According to a mean-field microkinetic model on r²SCAN+rVV10//rev-vdW-DF2 (worse than guessing on published processes), thermal ALD of TiSi2 on Si-terminated C49-TiSi2(021) (axes a < c < b) from Ti(N(CH3)2)2Cl2, then SiCl4, then H2 (doses: 10 Pa for 2 s then 100 Pa for 10 s then 100 Pa for 10 s, with 5 s purges) (remark: this model missed its lab check; growth from the precursor alone may be false; the model has no sink for the precursor's carbon, so any that stays limits growth; self-limited growth, off the film's composition, with solid TiN favoured; the precursor alone deposits more if its residues can form a compound) has a net Si growth per cycle (400 °C) of 0.26 atoms/nm² and a net Ti growth per cycle (400 °C) of 0.31 atoms/nm².
At the level of a mean-field microkinetic model on r²SCAN+rVV10//rev-vdW-DF2 (worse than guessing on published processes), thermal ALD of Ti5Si3 on Si/Ti-terminated Ti5Si3(0001) from TiCl4, then Si3H8 (doses: 10 Pa for 2 s then 100 Pa for 10 s, with 5 s purges) (remark: this model missed its lab check; some by-products' volatility is assumed; self-limited growth, off the film's composition) shows a net Si growth per cycle (400 °C) of 2.2 atoms/nm² and a net Ti growth per cycle (400 °C) of 1.1 atoms/nm².